Simulation summary

formula & space group & system & method & distance from arsenic to the furthest atom in its first coordination sphere [Å] & out-of-plane strain normal to (010) [%] \\
\hline
orthorhombic In$_{4}$GaAs$_{3}$Sb$_{2}$ & Imm2, no. 44 & biaxial ε$_{∥}$ = +2.25%, (010) plane & r2SCAN & 2.915 & -1.276 \\